| formula | case | theory | remark | result |
|---|---|---|---|---|
| SiO<sub>2</sub>(0001) (α-quartz, 9.7 geminal silanols/nm²) | Hf atom (in C12H33HfN4; bonded to 4 N, and to O of the surface) of reacted Hf(NEtMe)4 (turned into C12H33HfN4 (with H from the slab, on O)), surface coverage 0.70 nm⁻² | PBEsol ΔSCF on r2SCAN+rVV10 geometries | not checked against measurements; other products may be lower; less sure for a transition metal in a compound | chemical shift of the Hf 4f7/2 binding energy relative to hafnium bonded to 4 nitrogen atoms in gaseous tetrakis(ethylmethylamido)hafnium 0.42 eV |
| clean (110) surface of InP | Hf atom (bonded to 4 Cl, and to P of the surface) of intact adsorbed HfCl4, surface coverage 0.68 nm⁻² | r2SCAN ΔSCF on r2SCAN+rVV10 geometries | not checked against measurements; less sure, as electrons probably drifted into a level that the hole pulls down; less sure for a transition metal in a compound | ΔE<sub>B</sub>(Hf 4f7/2) relative to Hf bound to 4 Cl in HfCl<sub>4</sub>(g) -2.42 eV; screening term in ΔE<sub>B</sub>(Hf 4f7/2) relative to Hf bound to 4 Cl in HfCl<sub>4</sub>(g) -2.13 eV |
| fluorinated monoclinic HfO2(-111), with 18.3 F per nm² | Hf atom (bonded to 4 N, and to 2 F of the surface) of intact adsorbed Hf(NMe2)4, coverage 0.76 per nm² | HSE06 ΔSCF on r2SCAN+rVV10 geometries | its lab check passed, but had no case like this; the surface is metastable, as it has a lower form; a bond of the surface opens; less sure for a transition metal in a compound | ΔBE(Hf 4f7/2) vs. the substrate peak -0.74 eV |
| Ru(0001), with a quarter layer of O in hcp hollows (2×2) | Hf atom (bonded to 4 N, and to O of the surface) of intact adsorbed Hf(NMe2)4, coverage 0.99 per nm² | PBEsol ΔSCF on r2SCAN+rVV10 geometries | not checked against measurements; less sure for a transition metal in a compound | core-level Hf 4f7/2 binding-energy shift (relative to Hf bonded to 4 N in gaseous Hf(NMe2)4, after adding the adsorbate-free surface's work function) 0.41 eV |
| amorphous Si3N4 with 4.3 NH2 and 4.3 NH per nm² | Hf atom (bonded to 4 F, and to 2 N of the surface) of intact adsorbed HfF4, coverage 0.86 per nm² | PBEsol ΔSCF on r2SCAN+rVV10 geometries | not checked against measurements; one small patch, and a learned potential made the glass; the surface is metastable, as it has a lower form; less sure for a transition metal in a compound | ΔE<sub>B</sub>(Hf 4f7/2) relative to Hf bound to 4 F in HfF<sub>4</sub>(g) -4.07 eV |
| amorphous InGaZnO<sub>4</sub> with 6.9 OH groups/nm² | Hf atom (bonded to 4 N, and to O of the surface) of intact adsorbed Hf(NMe2)4, surface coverage 0.86 nm⁻² | HSE06 ΔSCF on r2SCAN+rVV10 geometries | not checked against measurements; one small patch, and a learned potential made the glass; the surface is metastable, as it has a lower form; less sure for a transition metal in a compound | Hf 4f7/2 core-level shift referenced to Hf bound to 4 N in gaseous TDMAH 0.07 eV |
| Ge(100)-(2×1), with one OH and one H on each dimer, and every OH on the same side of the row | Hf atom (in Cl3Hf; bonded to 3 Cl, and to 2 O of the surface) of the adsorbed product of the step O-H* + HfCl4 → O-HfCl3* + HCl, coverage 0.78 per nm² | PBEsol ΔSCF on r2SCAN+rVV10 geometries | not checked against measurements; the product may have lower forms; less sure, as electrons probably drifted into a level that the hole pulls down; less sure for a transition metal in a compound | ΔE<sub>B</sub>(Hf 4f7/2) relative to Hf bound to 4 Cl in HfCl<sub>4</sub>(g) -2.90 eV |
| hydroxylated α-Al2O3(0001), with 15.3 bridging OH per nm² | Hf atom (bonded to 4 O, and to O of the surface) of intact adsorbed Hf(OiPr)4, coverage 0.73 per nm² | HSE06 ΔSCF on r2SCAN+rVV10 geometries | not checked against measurements; less sure for a transition metal in a compound | core-level Hf 4f7/2 binding-energy shift (relative to Hf bonded to 4 O in gaseous Hf(OiPr)4) -0.48 eV |
| hydroxylated (-111) face of monoclinic-phase ZrO<sub>2</sub> bearing 4.5 bridging OH groups per square nanometer | Hf atom (bonded to 4 Cl, and to 2 O of the surface) of intact adsorbed HfCl4, surface coverage 0.75 nm⁻² | r2SCAN ΔSCF on r2SCAN+rVV10 geometries | not checked against measurements; a bond of the surface opens; less sure for a transition metal in a compound | ΔE<sub>B</sub>(Hf 4f7/2) relative to Hf bound to 4 Cl in HfCl<sub>4</sub>(g) -2.52 eV; Hf 4f7/2 binding-energy shift excluding final-state relaxation, relative to Hf coordinated to 4 Cl in gaseous HfCl<sub>4</sub> -1.31 eV; screening term in ΔE<sub>B</sub>(Hf 4f7/2) relative to Hf bound to 4 Cl in HfCl<sub>4</sub>(g) -1.21 eV |